Simulation summary

With r2SCAN, we obtain for intermetallic Ti5Fe3 (Im-3m) a mean energy of a set of vacancies of 1.29 eV. With r2SCAN, we obtain for the silver uranium fluoride AgUF6 (P4_2/mcm) (remark: the magnetic order is undecided) a net magnetic moment of 0.00 μB/atom. Calculations on the tin telluride Sn3Te (P4/mmm) with r2SCAN+rVV10 yield an elongation of the equilibrium shape of 1.02, a flatness of the equilibrium shape of 1, a mean surface energy of the equilibrium shape of 0.49 J/m², a formation energy of a 5 nm particle of 0.041 eV per atom and a sphericity of the equilibrium shape of 0.93. Calculations on GaAlTe2 (P-6m2) with HSE06 yield a net magnetic moment of 0.00 μB/atom. Calculations on the (11-20) facet of gadolinium copper scandium oxide Gd15Cu16ScO48 (R3) with r2SCAN (remark: may be polar) yield a surface energy of 1.25 J/m2. With r2SCAN, we obtain for the niobium vanadium silicide Nb4VSi3 (I4/mcm) an elongation of the equilibrium shape of 1, a flatness of the equilibrium shape of 1.052, a share of the equilibrium shape on its main form of face of 30 %, a mean surface energy of the equilibrium shape of 2.48 J/m², a formation energy of a 5 nm particle of -0.419 eV per atom and a sphericity of the equilibrium shape of 0.98. With r2SCAN, we obtain for ilmenite-type zinc metatitanate a density of 5.20 g/cm³, an energy above competing phases of 9 meV/atom and a cohesive energy of 5.59 eV/atom. Measurements on it find a density of 5.12 g/cm³ (298 K). Calculations on zinc-blende silicon carbide with HSE06 yield a formation energy of -0.28 eV/atom. Measurements on it find a formation enthalpy of -65.3 kJ/mol (cubic, beta, 298.15 K). Calculations on the (011) facet of weberite-type Sm3TaO7 (Cmcm) with r2SCAN (remark: 4f levels left out) yield an ionization energy of 5.91 eV. Calculations on intermetallic Fe2Zn (P-3m1) with r2SCAN yield a mean energy of a set of vacancies of 1.45 eV. Calculations on interstitial Be in Ba4Ta2O9 (P63/m) with r2SCAN (remark: with the framework broken) yield a binding energy of one added Be atom of -1.90 eV. Calculations on K2TeSe3 (P2_1/c) with r2SCAN+rVV10 yield a density of 3.55 g/cm³, an energy above competing phases of 8 meV/atom and a cohesive energy of 2.91 eV/atom. With r2SCAN+rVV10, we obtain for NiAl2Se4 (P-3m1) a net magnetic moment of 0.00 μB/atom. Calculations on the (10-10) facet of intermetallic Zr6FeAl2 (P-62m) (without spin polarization) with PBEsol yield a surface energy of 1.83 J/m2. With r2SCAN, we obtain for the (100) surface of La4Zn2O (Fd-3m) an adsorption energy of whole CH4 in r2SCAN of -0.21 eV. With r2SCAN+U+rVV10, we obtain for the (001) facet of beta′-molybdic oxide an ionization energy of 8.02 eV. When MoO3 (Pnma) is measured, the ionisation energy is 9.5 eV.